{"formula": "SrCaBr2", "sg": "R-3m", "case": "-1.5% uniaxial strain along [1-100]", "xc": "BLYP", "density of states within about 0.2 eV of the Fermi energy [states/eV per atom]": 0.526, "average Fermi velocity [10⁵ m/s]": 3.296, "ΔE vs. the undeformed cell [meV/atom]": 0.534, "tension-positive uniaxial stress [GPa]": -0.241}
{"formula": "Sn₂SrGe₂", "sg": "P-3m1", "xc": "PBEsol", "lowest optical phonon frequency at Γ (imaginary shown as negative) [cm^-1]": 71.53, "phonon contribution to the basal-plane electrical resistivity at 300 K [μΩ-cm]": 21.99, "phonon resistivity ρph parallel to c at T = 300 K [μΩ-cm]": 157.9, "e-ph coupling constant": 0.403, "electronic MFP λe (T = 300 K) [nm]": 8.721}
{"formula": "Ba2SrSb2", "sg": "P-3m1", "xc": "PBEsol", "C33 [GPa]": 45.90, "C44 [GPa]": 15.03, "Hill-averaged Poisson ratio": 0.313, "longitudinal wave velocity of the polycrystalline aggregate [km/s]": 3.054, "aggregate shear-wave velocity VS [km/s]": 1.593, "Debye temperature from elastic constants [K]": 153.9}
{"formula": "TiSn₂S₃Se₃", "sg": "P3m1", "xc": "rVV10", "volume [Å3/atom]": 24.0}
{"formula": "RuSc₅", "sg": "C2/m", "xc": "PET-MAD-S 1.6 (machine-learned potential)", "E_form [eV atom⁻¹]": -0.26}
{"formula": "Na₃FrI₄", "sg": "Cmmm", "xc": "r²SCAN", "remark": "without LO-TO splitting", "maximum zone-center phonon frequency (no LO-TO splitting) [cm^-1]": 148}
{"formula": "Zn₂Be₂STe₃", "sg": "P-4m2", "xc": "MS0", "E_form [eV atom⁻¹]": -0.52}
{"formula": "Ca2PN3", "sg": "Cmc21", "xc": "PET-MAD-S 1.6+D3(BJ) (machine-learned potential)", "bulk modulus [GPa]": 131}